Calculated properties

DFT-r2SCAN predicts that CaSb2 [P2_1/m] has a net magnetic moment μ of 0.00 μ_B/atom.
DFT-r2SCAN predicts that La3TlAs [P6_3/mmc] has a crystallographic density Dx of 7.50 g/cm³, a cohesive energy per atom of 4.23 eV/atom and a density of states at the Fermi level of 0.612 per eV per atom.
r2SCAN+rVV10 predicts that RbAgSe [Cmcm] has a V/N of 31.1 Å^3/atom.
DFT-r2SCAN gives Ruddlesden-Popper Ba2ZrO4 a crystallographic density Dx of 6.02 g/cm³, an energy relative to the most stable decomposition products of -9 meV atom⁻¹ and a cohesive energy per atom of 6.40 eV/atom.
DFT-r2SCAN gives Sc3NiCuSi [Amm2] (no spin) an E_f of -0.52 eV/atom.
DFT-PBE predicts that Cr2WN4 [Fd-3m] has a V/N of 10.5 Å^3/atom.
DFT-PBE gives antifluorite K2ReCl6 [Fm-3m] a highest magnetic moment on any atom of 1.76 Bohr magnetons, a magnetization of 0.00 T and an energy by which FM order is favored over the best competing order of -17 meV per magnetic atom. Experiment gives K2ReCl6 (Fm-3m) an ordered moment of 2.6 μB (for Re, neutron diffraction).
DFT-HSE06 gives Tl2Hg2PdCl8 [C2/m] a calculated energy band gap of 2.92 eV.
rev-vdW-DF2 gives La2AsP2 [P4/nmm] an E_f of -1.18 eV/atom.
r2SCAN+rVV10 gives BaSrTaMoO6 [F-43m] a crystallographic density Dx of 7.44 g/cm³ and a cohesive energy per atom of 6.60 eV/atom.
PBEsol, on the structure from r2SCAN+U, of the electrons alone gives CoV2O6 [P-1] a PBEsol refractive index of 2.759.
r2SCAN+U+rVV10 gives CaFe2O4 [P2_1/m] a V/N of 12.1 Å^3/atom.
DFT-r2SCAN gives LaIr2B2 [P4/nmm] an E_f of -0.56 eV/atom.
r2SCAN+U predicts that Fe2Mo2O9 [R-3] has a V/N of 21.4 Å^3/atom.
DFT-HSE06 gives Pd2OCl2 [I4_1/amd] a calculated lowest direct bandgap of 2.75 eV, a crystallographic density Dx of 4.93 g/cm³ and an energy relative to the most stable decomposition products of 4 meV atom⁻¹.
DFT-r2SCAN predicts that SrFe2Se4 [I422] has a net magnetic moment μ of 0.00 μ_B/atom.